DFT results

## Bi₂CaO₆ (#162)
G0W0+BSE results
binding energy of the lowest Q = 0 exciton: 0.506 eV
real part of the complex refractive index at 589 nm with excitonic effects: 2.234

## ZrSe₂ (zirconium diselenide) (#187), ultrathin sheet, 1L
HSE06+BSE results
binding energy of the lowest Q = 0 exciton: 0.901 eV
lowest optically allowed excitonic transition energy: 1.360 eV

## GaInTe(11-20) (#156), d_slab = 4.2 Å
HSE06+BSE results
binding energy of the lowest Q = 0 exciton: 0.472 eV
lowest optically allowed excitonic transition energy: 0.803 eV

## PtCaH₄(001) (#71), d_slab = 10.2 Å
HSE06+BSE results
binding energy of the lowest Q = 0 exciton: 0.651 eV
lowest optically allowed excitonic transition energy: 1.874 eV

## HgBeS₂(100) (#31), d_slab = 3.7 Å
HSE06+BSE results
binding energy of the lowest Q = 0 exciton: 1.260 eV
lowest optically allowed excitonic transition energy: 2.282 eV

## GeI₂ (germanium diiodide) (#166), ultrathin sheet, 1L
HSE06+BSE results
binding energy of the lowest Q = 0 exciton: 0.714 eV
lowest optically allowed excitonic transition energy: 2.554 eV

## Bi₂STeI₂ (#6), ultrathin sheet, 1L
G0W0+BSE results
binding energy of the lowest Q = 0 exciton: 0.637 eV
lowest optically allowed excitonic transition energy: 2.215 eV

## CsBrF₂ (#194)
HSE06+BSE results
binding energy of the lowest Q = 0 exciton: 3.826 eV

## CaO (P63/mmc), (0001) surface, 9.5 Å film
HSE06+BSE results
binding energy of the lowest Q = 0 exciton: 1.014 eV
lowest optically allowed excitonic transition energy: 3.424 eV

## ZnPbTe₂ (#156), ultrathin sheet, 1L
G0W0+BSE results
binding energy of the lowest Q = 0 exciton: 0.416 eV
lowest optically allowed excitonic transition energy: 2.335 eV

## TlInZrBr6 (R3)
HSE06+BSE results
binding energy of the lowest Q = 0 exciton: 0.769 eV
lowest optically allowed excitonic transition energy: 2.563 eV

## Lu₂Si₂O₇ (lutetium pyrosilicate) (#12)
HSE06+BSE results
remark: doubtful
binding energy of the lowest Q = 0 exciton: 1.003 eV
lowest optically allowed excitonic transition energy: 5.520 eV
real part of the complex refractive index at 589 nm with excitonic effects: 1.844
measured: Lu2Si2O7 (C2/m): refractive index 1.74 (Ce-doped)

## WTe₂ (tungsten ditelluride) (#187), ultrathin sheet, 1L
HSE06+BSE results
binding energy of the lowest Q = 0 exciton: 0.388 eV
lowest optically allowed excitonic transition energy: 1.071 eV

## TeSe₂ (#12), ultrathin sheet, 2-layer
G0W0+BSE results
binding energy of the lowest Q = 0 exciton: 0.323 eV
lowest optically allowed excitonic transition energy: 1.961 eV

## ScSH (P-6m2), (11-20) surface, 5.2 Å film
HSE06+BSE results
binding energy of the lowest Q = 0 exciton: 0.720 eV

## ordered Mg₀.₅Hg₀.₅S(010) (#26), d_slab = 7.0 Å
HSE06+BSE results
binding energy of the lowest Q = 0 exciton: 0.812 eV
lowest optically allowed excitonic transition energy: 1.895 eV